the gas-phase protolysis RhF6 + HCOOH → Rh(HCOO)F5 + HF by PBE0-D3(BJ)//ωB97X-D3(BJ) (remark: the same calculation in ωB97M-V missed its lab check on transition metals' reaction enthalpies; a species has a lower, rearranged form) => reaction enthalpy ΔHr (298 K) -62.5 kJ mol⁻¹
CH₂C* on Rh(100) by r2SCAN+rVV10//rev-vdW-DF2 (remark: the same calculation in rev-vdW-DF2 missed its lab check) => formation energy referenced to gas-phase CH₄ and H₂ 1.49 eV
single-layer MoS₂ nanosheet, one impact of a neutral 25 eV N atom, incident along the normal, on a line that passes 1.44 Å from S at the top and 1.89 Å from S at the top, slab at 0 K by RPBE molecular dynamics (remark: not checked against measurements; one trajectory, not a mean) => number of broken bonds remaining in the slab 0.00
amorphous InGaZnO4 (cooled at 270 K/ps), O atom (bonded to 2 In and 1 Zn; 2.95 Å from the defect) at interstitial H (charge -1; as a hydroxyl; nearest metals Zn at 2.3 Å, Zn at 2.4 Å, In at 3.0 Å, Ga at 3.0 Å and In at 3.0 Å) by HSE06 on r2SCAN geometries (remark: such values missed their lab check; a learned potential made the glass; metals trap two of the electrons, and in HSE06 such forms are almost never as stable as charge +1) => ¹⁷O QCC (C_Q) 4.68 MHz
cubic diamond (carbon), Si_C–Mg_C center, charge 0, atom: C with 3 C at 1.52 to 1.54 Å and 1 Si at 1.82 Å, 1.8 Å from the defect by HSE06 ΔSCF on r2SCAN geometries (remark: such values missed their lab check; one k-point can split like atoms by about 0.3 eV) => C 1s core-level shift (CLS) referenced to the ideal bulk crystal -1.59 eV
AlH₂(C5H7O2) on the Al-terminated NiAl(100) surface, acac: acetylacetonate by RPBE//rev-vdW-DF2 (remark: the same calculation in rev-vdW-DF2 missed its lab check on binding energies; a bond is so stretched that an adsorbate may be little more than its pieces) => Gibbs adsorption energy within the harmonic approximation at 200 °C and 10 Pa -0.45 eV, Gibbs adsorption energy within the harmonic approximation at 300 °C and 10 Pa -0.13 eV, Gibbs adsorption energy within the harmonic approximation at 400 °C and 10 Pa 0.19 eV
amorphous indium gallium zinc oxide with an atomic ratio of In:Ga:Zn = 2:1:3, O atom (neighbours Zn at 1.93 Å (which has 4 O), Zn at 2.01 Å (3 O), Ga at 2.02 Å (4 O), Zn at 2.02 Å (4 O); 2.64 Å from the defect) at an O vacancy (charge 0; the missing O was bonded to 2 In, 1 Ga and 1 Zn; nearest metals In at 1.7 Å, Zn at 1.9 Å, Ga at 2.1 Å, In at 2.7 Å and Zn at 3.7 Å) by r2SCAN with a full core hole (remark: such values missed their lab check; a learned potential made the glass) => O K-edge absorption onset shift relative to the same atom without the defect -0.49 eV, defect-induced shift of the same atom's O K-edge absorption centroid 0.03 eV
reaction Mo(CH2CHCH2)Cp(CO)2* → Mo(CH2CCH2)Cp(CO)2* + H* on Mo(321) precovered with 10.8 O per nm², 1.67 nm² cell by harmonic transition-state theory on r2SCAN+rVV10//rev-vdW-DF2 (remark: the same calculation in rev-vdW-DF2 missed its lab check on clean surfaces' barriers; an adsorbed state may be short-lived; it may split as it lands; may be too fast, as any rise to the separated fragments isn't counted) => log10 of the forward rate constant in s⁻¹ at 200 °C 0.2, log10 of the forward rate constant in s⁻¹ at 300 °C 2.3, log10 of the forward rate constant in s⁻¹ at 400 °C 3.9